Simulation summary

Task: estimate the vdW-DF-cx result for HfMn3Fe3SiGe5 (P2).
Answer: net moment 0.71 μB per atom

Task: estimate the DFT-PBEsol result for Li2BaI4 (P-42m).
Answer: computed band gap 3.63 eV